First-principles data

crystal  space group  case  functional  remark  energy of substitution [eV]
Hf₄C₂SbTe  P6̄m2  Si replacing Sb, 1 of 4 replaced  DFT (PBEsol)  -  0.26
V₂WMoSi₈  P2/m  Bi replacing Si (next to 1 Mo, 5 Si, 2 V and 2 W), 1 of 16 replaced  DFT (PBEsol)  -  3.36
HfPd₃Ga₂  P3̄m1  Cd replacing Pd (next to 7 Ga, 1 Hf and 6 Pd), 1 of 18 replaced  r²SCAN+SOC  doubtful: it includes the strain energy of another functional's geometry  1.43
2H delafossite CuAlO₂  -  Tl replacing Al, 1 of 18 replaced  PET-OMat-S (machine-learned potential)  -  7.90
TiSn₃S₄Te₄  C2/m  P replacing S, 1 of 12 replaced  DFT-LDA  doubtful: it includes the strain energy of another functional's geometry  1.85
Ta₃W₅  Im3̄m  vanadium replacing Ta, 1 of 12 replaced  r²SCAN+SOC  doubtful: it includes the strain energy of another functional's geometry  0.28
MnPd₁₄Cu  P4/mmm  Zn replacing Pd (site 4 of 5), 1 of 28 replaced  SevenNet-0 (machine-learned potential)  -  -1.06
PdAl  P2₁3  Li replacing Pd, 1 of 16 replaced  DFT (r2SCAN)  doubtful  1.25
WSn₃S₄Se₄  R3m  P replacing S (next to 3 Sn), 1 of 8 replaced  TM  doubtful: it includes the strain energy of another functional's geometry  1.52
ordered InP₀.₁₂₅As₀.₈₇₅  Pmm2  C replacing As (site 5 of 5), 1 of 14 replaced  PET-OMat-S (machine-learned potential)  -  3.13
Sc₅Ge₃  P6₃/mcm  Zr replacing Sc (8-fold site), 1 of 20 replaced  DFT (r2SCAN)  -  0.30
Mg₂Cd₂S₃Se  P3m1  Cl replacing S (site 2 of 3), 1 of 12 replaced  DFT (PBEsol)  -  1.04
Pt₂CuAl₂  P4/mbm  Ir replacing Pt, 1 of 12 replaced  r²SCAN+rVV10  -  0.33
Y₂RuIr₃Si₄  P4̄m2  Sn replacing Si (site 2 of 3), 1 of 16 replaced  DFT (r2SCAN)  -  1.61
LaCuSe2  P21/c  Sb substituting for Se (3-fold site), 1 in 16  DFT (r2SCAN)  -  2.23
ZnCrAlS₄  Imma  Pb replacing Al, 1 of 4 replaced  DFT (r2SCAN)  -  3.42
Y₃RhPd₂Sn₃  P31m  Bi replacing Sn, 1 of 9 replaced  r²SCAN+SOC  doubtful: it includes the strain energy of another functional's geometry  0.49
zinc-blende CdTe  F-43m  Pd substituting for Cd, 1 in 16  DFT (PBEsol)  doubtful: it includes the strain energy of another functional's geometry  1.45
Zr₆AuSn  Pm3̄  Sb replacing Sn, 1 of 4 replaced  MS-PBEl  doubtful: it includes the strain energy of another functional's geometry  -0.21
Sr₅Bi₂O₂  P4/mmm  F replacing O, 1 of 8 replaced  BLYP  doubtful: it includes the strain energy of another functional's geometry  -0.07
Mg₂ZnS₂Se  Cmc2₁  Bi replacing Zn, 1 of 8 replaced  hybrid DFT (HSE06)  -  3.20
Co2CuAl2  R-3m  Ga substituting for Co, 1 in 14  SevenNet-0 (machine-learned potential)  -  -0.80
orthorhombic La₂CuO₄  -  Cd replacing La, 1 of 8 replaced  r²SCAN+SOC  doubtful: it includes the strain energy of another functional's geometry  6.57
WAlO₄  C2/m  Ta replacing Al, 1 of 6 replaced  hybrid DFT (HSE06)  doubtful: it includes the strain energy of another functional's geometry  2.14
IrGe₄  P3₁21  Sn replacing Ir, 1 of 6 replaced  r²SCAN+SOC  doubtful: it includes the strain energy of another functional's geometry  3.55
4Ha-NbSe₂  -  W replacing Nb (site 3 of 3), 1 of 12 replaced  rVV10  -  1.12
NbIr  Pmma  Hf replacing Nb (site 1 of 2), 1 of 12 replaced  DFT (r2SCAN)  -  -0.40
WRh3  P63/mmc  As substituting for Rh, 1 in 18  BEEF-vdW  -  1.26
modified spinel Mg₂SiO₄  -  Ag replacing Si, 1 of 8 replaced  MACE-MPA-0 (machine-learned potential)  -  10.08
HfRuGe  Cc  As substituting for Ge (next to 3 Hf and 6 Ru), 1 in 12  DFT (r2SCAN)  -  -0.13
NbMo₃S₃Se₅  Cm  Br replacing Se (site 3 of 5), 1 of 10 replaced  mBEEF  doubtful: it includes the strain energy of another functional's geometry  0.96
Y₃ScO  R3̄m  C replacing O, 1 of 7 replaced  r²SCAN+rVV10  doubtful: it includes the strain energy of another functional's geometry  5.42